Simulation summary

With r2SCAN+U shifted to the HSE06 gap, we obtain for U3CoCs2O12 (space group No. 166) a refractive index at long wavelengths of 2.25, an electronic permittivity of 5.06, a refractive index at 589 nm of 2.48, a birefringence at long wavelengths of 0.128, a birefringence at 589 nm of 0.233 and an onset of direct absorption at 1 per μm of 2.34 eV.
With r2SCAN+U shifted to the HSE06 gap, we obtain for Fe3B7O13F boracite a refractive index at long wavelengths of 1.68, an electronic permittivity of 2.82, a refractive index at 589 nm of 1.70, a birefringence at long wavelengths of 0.018, a birefringence at 589 nm of 0.018 and a Abbe number of 63.
With r2SCAN shifted to the HSE06 gap, we obtain for zinc tantalate (space group No. 44) a refractive index at long wavelengths of 2.15, an electronic permittivity of 4.61, a refractive index at 589 nm of 2.21, a birefringence at long wavelengths of 0.098, a birefringence at 589 nm of 0.112 and a Abbe number of 27.
Calculations on CeAgBr6 (space group P-1) with r2SCAN+rVV10 shifted to the HSE06 gap yield a refractive index at long wavelengths of 3.33, an electronic permittivity of 11.1, a refractive index at 589 nm of 1.90, a birefringence at long wavelengths of 2.574, a birefringence at 589 nm of 1.315 and an onset of direct absorption at 1 per μm of 1.01 eV.
With r2SCAN+rVV10 shifted to the HSE06 gap, we obtain for GaCdSbTe (space group No. 160) a refractive index at long wavelengths of 3.32, an electronic permittivity of 11.0, a refractive index at 589 nm of 3.86, a birefringence at long wavelengths of 0.147, a birefringence at 589 nm of 0.070 and an onset of direct absorption at 1 per μm of 0.75 eV.
With r2SCAN shifted to the HSE06 gap+SOC, we obtain for PaBi2NaS6 (space group No. 146) a refractive index at long wavelengths of 2.92, an electronic permittivity of 8.51, a refractive index at 589 nm of 3.51, a birefringence at long wavelengths of 0.049, a birefringence at 589 nm of 0.059 and an onset of direct absorption at 1 per μm of 1.91 eV.
Calculations on InTlP2S7 (space group No. 5) with r2SCAN+rVV10 shifted to the HSE06 gap yield a refractive index at long wavelengths of 2.38, an electronic permittivity of 5.66, a refractive index at 589 nm of 2.51, a birefringence at long wavelengths of 0.061, a birefringence at 589 nm of 0.083 and a Abbe number of 14.
With r2SCAN+rVV10 shifted to the HSE06 gap, we obtain for NaLi2ICl6 (space group P1) a refractive index at long wavelengths of 1.93, an electronic permittivity of 3.74, a refractive index at 589 nm of 2.04, a birefringence at long wavelengths of 0.521, a birefringence at 589 nm of 0.653 and a Abbe number of 11.
Calculations on CdMgS2 (space group No. 8) with r2SCAN shifted to the HSE06 gap yield a refractive index at long wavelengths of 2.12, an electronic permittivity of 4.50, a refractive index at 589 nm of 2.21, a birefringence at long wavelengths of 0.008, a birefringence at 589 nm of 0.009 and a Abbe number of 16.
With r2SCAN shifted to the HSE06 gap, we obtain for Ce2HTe2F (space group No. 187) a refractive index at long wavelengths of 2.56, an electronic permittivity of 6.54, a refractive index at 589 nm of 2.78, a birefringence at long wavelengths of 0.120, a birefringence at 589 nm of 0.175 and an onset of direct absorption at 1 per μm of 2.30 eV.
Calculations on Pa3Tl4SbO12 (space group No. 229) with r2SCAN shifted to the HSE06 gap yield a refractive index at long wavelengths of 2.30, an electronic permittivity of 5.29, a refractive index at 589 nm of 2.39, a Abbe number of 19, an onset of direct absorption at 1 per μm of 3.65 eV and a calculated onset above band gap of 0.11 eV.
Calculations on Na2UCl6 (space group P42/mnm) with r2SCAN+U shifted to the HSE06 gap yield a refractive index at long wavelengths of 1.68, an electronic permittivity of 2.82, a refractive index at 589 nm of 1.71, a birefringence at long wavelengths of 0.023, a birefringence at 589 nm of 0.024 and a Abbe number of 34.